Simulation summary

MnNi$_{6}$Cu$_{5}$ [No. 10] by r2SCAN => mean Bader charge (Mn) 0.68 e, mean Bader charge (Ni) -0.11 e, mean Bader charge (Cu) 0.00 e
Sr$_{2}$(OH)$_{2}$ICl [No. 156] by r2SCAN => mean Bader charge (Sr) 1.62 e, mean Bader charge (O) -1.37 e, mean Bader charge (H) 0.55 e, mean Bader charge (I) -0.77 e, mean Bader charge (Cl) -0.83 e
Sc$_{2}$NiAg [No. 123] by r2SCAN => mean Bader charge (Sc) 1.52 e, mean Bader charge (Ni) -1.51 e, mean Bader charge (Ag) -1.54 e
NaCd$_{2}$MoF$_{8}$ [No. 65] by r2SCAN+U => mean Bader charge (Na) 0.91 e, mean Bader charge (Cd) 1.53 e, mean Bader charge (Mo) 2.18 e, mean Bader charge (F) -0.77 e
RbK₂LaI₆ [#146] by r2SCAN+rVV10 => mean Bader charge (Rb) 0.83 e, mean Bader charge (K) 0.84 e, mean Bader charge (La) 1.91 e, mean Bader charge (I) -0.74 e
Y$_{8}$PtAg$_{2}$ [No. 12] by r2SCAN => mean Bader charge (Y) 1.12 e, mean Bader charge (Pt) -3.43 e, mean Bader charge (Ag) -2.77 e
Sc$_{4}$Mg$_{3}$Ag [No. 123] by r2SCAN => mean Bader charge (Sc) 1.09 e, mean Bader charge (Mg) -0.75 e, mean Bader charge (Ag) -2.11 e
NiIr$_{4}$ [No. 166] by r2SCAN => mean Bader charge (Ni) 0.29 e, mean Bader charge (Ir) -0.07 e